{"compound": "Zn4MgS5", "space_group": "#82", "system": "in the unit cell of MgZn4Se5", "method": "PBEsol", "lowest optical-branch frequency at the BZ center (negative for an imaginary mode) [cm-1]": 87.91, "direction-averaged optical dielectric constant": 5.780, "orientationally averaged refractive index in the long-wavelength limit": 2.404, "double refraction (n_e − n_o)": -0.001}
{"compound": "NiFe2W", "space_group": "#123", "system": "at 7.5 GPa", "method": "PBEsol", "lowest optical-branch frequency at the BZ center (negative for an imaginary mode) [cm-1]": 158.7}
{"compound": "Ti2GeO", "space_group": "#166", "method": "SevenNet-0 (machine-learned potential)", "lowest optical-branch frequency at the BZ center (negative for an imaginary mode) [cm-1]": 104.0}
{"compound": "Al2AuNb", "space_group": "#123", "system": "-2% (100) biaxial strain", "method": "PET-OMat-S (machine-learned potential)", "lowest optical-branch frequency at the BZ center (negative for an imaginary mode) [cm-1]": 107.4}
{"compound": "platinum(II) sulfide", "space_group": "#160", "method": "HSE06", "lowest optical-branch frequency at the BZ center (negative for an imaginary mode) [cm-1]": 84.72}
{"compound": "GaIn5S8", "space_group": "#82", "system": "under uniaxial strain of +2% in the [110] direction, other dimensions fixed", "method": "PBEsol", "lowest optical-branch frequency at the BZ center (negative for an imaginary mode) [cm-1]": 25.18}
{"compound": "FrPtH2", "space_group": "Cmcm", "method": "PBEsol", "lowest optical-branch frequency at the BZ center (negative for an imaginary mode) [cm-1]": 13.78}
{"compound": "ScSr2SbO6", "space_group": "#87", "system": "+1.6% (110) biaxial strain", "method": "PBEsol", "lowest optical-branch frequency at the BZ center (negative for an imaginary mode) [cm-1]": -52.13, "direction-averaged optical dielectric constant": 4.308, "orientationally averaged refractive index in the long-wavelength limit": 2.076}
{"compound": "Zn2In3GaO8", "space_group": "R-3m", "method": "PBEsol", "lowest optical-branch frequency at the BZ center (negative for an imaginary mode) [cm-1]": 76.99, "direction-averaged optical dielectric constant": 4.699, "direction-averaged lattice contribution to the thermal conductivity at 300 K [W/(m K)]": 13.39, "lattice thermal conductivity perpendicular to the c axis at 300 K [W/(m K)]": 13.11, "c-axis lattice thermal conductivity at 300 K [W/(m K)]": 13.94, "mean κ_lat of the monoisotopic crystal at T = 300 K [W/(m K)]": 13.49}
{"compound": "CdY2Ag", "space_group": "P4/mmm", "system": "-1.2% biaxial strain in the (001) plane", "method": "r2SCAN", "lowest optical-branch frequency at the BZ center (negative for an imaginary mode) [cm-1]": 81.88}
{"compound": "HgZn3S4", "space_group": "#65", "method": "PET-OMat-S (machine-learned potential)", "lowest optical-branch frequency at the BZ center (negative for an imaginary mode) [cm-1]": -133.7}
{"compound": "Zn3Cd3S2Te4", "space_group": "#156", "system": "under +3.38% shear between [1-100] and [0001]", "method": "r2SCAN", "lowest optical-branch frequency at the BZ center (negative for an imaginary mode) [cm-1]": 19.74}